First-principles data

Q: What does BEEF-vdW give for the tetragonal In4GaAsSb4(100) surface [I-4m2, #119] (4.5 Å thick layer)?
A: The theoretical lowest direct bandgap is 0.777 eV.

Task: estimate the HSE06+D3 result for a two-dimensional crystal of monoclinic MgPb2I6 [C2/m, #12] (2-layer stack).
Answer: theoretical lowest direct bandgap 3.577 eV